First-principles data

Crystal; Symmetry; Case; Method; sum of Pt atomic spin populations [electrons]; sum of Sb atomic spin populations [electrons]; sum of Si atomic spin populations [electrons]
diamond cubic Si; Fd-3m; Pt on Si's site next to Sb on Si's site, charge 0, spin 1/2, about Cs symmetry; HSE06 hybrid DFT; 0.24; 0.01; 0.75